Simulation summary

r2SCAN meta-GGA run on In-Ga-O in the amorphous phase (In:Ga at. ratio 2:1), In atom (bonded to 5 O; to 6 O without the defect; 2.35 Å from the defect) at an O vacancy holding one H (charge -1; as H on metal; the missing O was bonded to 2 In and 1 Ga; nearest metals Ga at 1.9 Å, In at 2.1 Å, In at 2.3 Å, In at 3.2 Å and Ga at 3.3 Å) (remark: not checked against measurements; a learned potential made the glass; metals trap two of the electrons, and in HSE06 such forms are almost never as stable as charge +1; without the cell's charged background, about 0.2 eV higher per unit of positive charge; with the core hole its sign may differ) finished: initial-state In 1s core-level binding energy shift relative to the In average in the defect-free film = -0.02 eV, ΔE_B(In 1s, initial state) with respect to the same site in the defect-free cell = 0.55 eV